Compound	Space group	Method	Enthalpy of formation [eV per atom]	expt.
AcNiGe	P4/nmm, #129	DFT-PBEsol	-0.62	-
Sc37Si30S7	Cmm2, #35	DFT-r2SCAN	-1.06	-
Sc2HfIr	Cmcm, #63	DFT-r2SCAN	-0.57	-
CaMg3Cd4Ge8N16	P1, #1	HSE06+D3	-0.41	-
MnFe4NiAl4	R3m, #160	DFT-r2SCAN	-0.27	-
GeO2 (germanium dioxide)	I41/amd, #141	DFT-HSE06	-1.63	GeO2 (quartz type, P3121): formation enthalpy = -131.7 kcal/mol
Y6Ti17O43	F-43m	DFT-r2SCAN	-3.42	-
Sc3Mn3Al7Si5	P63/mmc, #194	DFT-r2SCAN	-0.46	-
LiZnAsS4	I-4, #82	DFT-r2SCAN	-0.65	-
V3Re4N6	P-6m2, #187	DFT-r2SCAN	-0.63	-
GaSi4C4N	C2, #5	DFT-r2SCAN	-0.36	-
Mg2Ni2Ta2O9	P-3c1, #165	DFT-HSE06	-2.55	-
Ti2Nb3O7(PO4)3	P2/c, #13	DFT-r2SCAN	-2.80	-
Ta4CN3	Fmm2, #42	DFT-r2SCAN	-1.09	-
Ti6Ru2C5	R-3m, #166	DFT-r2SCAN	-0.77	-
Nb2Si2AsP	Pmma, #51	DFT-r2SCAN	-0.67	-
K2Zn5Te6	P-4m2, #115	r2SCAN+rVV10	-0.67	-
ordered Cd0.25Zn0.75S	I-42m, #121	r2SCAN+rVV10	-0.92	-
Na2GeSe3	P21/c, #14	r2SCAN+rVV10	-0.89	-
DyAl3C3	Pbca	r2SCAN+rVV10	-0.46	-
NdCdAsO	R-3m, #166	DFT-r2SCAN	-1.90	-
beta-pyrochlore CsW2O6	-	DFT-r2SCAN	-2.35	-
CsHf12B16Bi7	P3m1, #156	r2SCAN+rVV10	-0.78	-
Ca3MgGa6O12(O2)	Cm, #8	DFT-HSE06	-2.21	-
Hf3TaC4	R-3m, #166	DFT-r2SCAN	-1.01	-
KMgBi	P4/nmm	DFT-r2SCAN	-0.63	-
K33OF31	R3m, #160	r2SCAN+rVV10	-2.86	-
Th3Ni13B2	P6/mmm, #191	DFT-r2SCAN	-0.43	-
Y6Mg23	Fm-3m, #225	DFT-r2SCAN	-0.07	-
Zr2SiAs3	P-4m2, #115	DFT-r2SCAN	-0.90	-
HgNbO3	Pm-3m, #221	DFT-r2SCAN	-1.88	-
Ir2GaGe2	P-4c2, #116	DFT-r2SCAN	-0.28	-